Q: What does r²SCAN give for strontium platinum germanide (SrPt2Ge2) [I4/mmm, #139]?
A: The ΔH_f is -0.8 eV/atom.

Q: What does r²SCAN give for titanium ruthenium antimonide (Ti4Ru5Sb2) [P3m1, #156]?
A: The ΔH_f is -0.7 eV/atom.